HoRu2Ge2 (I4/mmm): theory against experiment

Lattice constant a: calculated: DFT-PBEsol 4.209 Å | experiment: 4.211 Å (CeAl2Ga2 type)
Lattice constant c: calculated: DFT-PBEsol 9.814 Å | experiment: 9.801 Å (CeAl2Ga2 type)